DFT results

## a-SiO2 surface at a coverage of 4.1 OH/nm², band of the bend of OH bonded to Si (mixed with the motion of the slab's own bonds; the higher in wavenumber of 2 such; one mode per cell) at the reacting site before the step O-H* + SiHCl3 → O-SiHCl2* + HCl, cell covering 1.5 square nanometres
DFT (PBEsol) results
remark: not checked against measurements; one small patch, and a learned potential made the glass; less sure, as it couples to atoms that were held
infrared intensity (per cell, field normal to the surface): 76 km/mol